DFT results

PBE predicts that tetragonal zircon BiVO$_4$ (ε_[110] = -1.2%, uniaxial) has a hole effective mass (harmonic mean over directions) of 0.879 m_0, an E$_{strained}$ − E$_{unstrained}$ of 0.283 meV atom⁻¹ and a σ (uniaxial, tension positive) of -0.461 GPa. PBE predicts that SnSiGeO$_6$ [P1, no. 1] (-3% (001) biaxial strain) (remark: doubtful) has a hole effective mass (harmonic mean over directions) of 4.901 m_0. LDA gives Ga$_3$PAs$_2$ [Cc, no. 9] (+2.25% (010) biaxial strain, out-of-plane dimension fixed) a hole effective mass (harmonic mean over directions) of 0.080 m_0, an E$_{strained}$ − E$_{unstrained}$ of 12.63 meV atom⁻¹ and a mean in-plane stress (negative in compression) of 4.020 GPa. WC gives CsKHfF$_6$ [P3m1, no. 156] (remark: doubtful) a hole effective mass (harmonic mean over directions) of 8.961 m_0. r2SCAN gives K$_2$SeBr$_6$ [Fm$\bar{3}$m, no. 225] (ε_[111] = +2%, uniaxial) (remark: doubtful) a hole effective mass (harmonic mean over directions) of 1.094 m_0. LDA predicts that Sr2HfSnO6 [I4/m] (remark: doubtful) has a hole effective mass (harmonic mean over directions) of 2.197 m_0. r2SCAN predicts that ordered In$_{0.5}$Al$_{0.5}$P [R3m, no. 160] (at the lattice parameters of GaAlP$_2$) has a hole effective mass (harmonic mean over directions) of 0.313 m_0. GFN1-xTB (tight binding) predicts that AgCuBr2 [R3m] (+2.25% uniaxial strain along [0001]) (remark: doubtful) has a hole effective mass (harmonic mean over directions) of 2.694 m_0. PBEsol gives Ba$_2$SrSn$_3$O$_9$ [P4/mmm, no. 123] (at the lattice parameters of Ba$_2$SrTi$_3$O$_9$) (remark: doubtful) a hole effective mass (harmonic mean over directions) of 1.282 m_0. Measurements on unstrained ZnO (P63mc) find a hole mass of 0.59 m_e (overall value). r2SCAN+D3(BJ)-ATM gives wurtzite ZnO [P63mc] (+1% uniaxial strain along [1-100]) a hole effective mass (harmonic mean over directions) of 0.567 m_0, an E$_{strained}$ − E$_{unstrained}$ of 0.408 meV atom⁻¹ and a σ (uniaxial, tension positive) of 1.155 GPa. PBE predicts that ordered In$_{0.5}$Al$_{0.5}$N [R3m, no. 160] has a hole effective mass (harmonic mean over directions) of 0.299 m_0. PBEsol gives ordered Ga$_{1.5}$Al$_{0.5}$O$_3$ [R3, no. 146] (+1.6% (0001) biaxial strain) a hole effective mass (harmonic mean over directions) of 1.671 m_0, an E$_{strained}$ − E$_{unstrained}$ of 7.062 meV atom⁻¹ and a mean in-plane stress (negative in compression) of 7.399 GPa. rev-vdW-DF2 gives cubic CaTiO$_3$ (remark: doubtful) a hole effective mass (harmonic mean over directions) of 1.150 m_0. LDA gives MgZnSi$_2$O$_6$ [Pmc2$_1$, no. 26] a hole effective mass (harmonic mean over directions) of 3.687 m_0. LAK gives zincospiroffite (Zn$_2$Te$_3$O$_8$) (+3% (001) biaxial strain, out-of-plane dimension fixed) a hole effective mass (harmonic mean over directions) of 2.187 m_0. PBE predicts that Si2P2O [Cmc21] has a hole effective mass (harmonic mean over directions) of 0.844 m_0.